Calculations on Hf2 N2 O1 (P1) with r2SCAN meta-GGA yield a number of 5d electrons per hafnium atom in filled states of 1.9, a Hf 5d-band center vs. VBM (occupied states) of -3.43 eV, a number of 2p electrons per oxygen atom in filled states of 5.0, an O 2p-band center vs. VBM (occupied states) of -4.14 eV, a number of 2p electrons per nitrogen atom in filled states of 4.2 and a N 2p-band center vs. VBM (occupied states) of -2.30 eV.
With r2SCAN meta-GGA, we obtain for CsRhS2 (R-3m) an average Cs Bader charge of 0.77 e, an average Rh Bader charge of 0.59 e and an average S Bader charge of -0.68 e.